First-principles data

| formula | system | functional | computed largest energy gap near the Fermi level [eV] | computed E_LUMO − E_HOMO [eV] |
|---|---|---|---|---|
| GeO | As_O defect in a sheet, 6.25% As | DFT-HSE06 | 2.439 | 0.000 |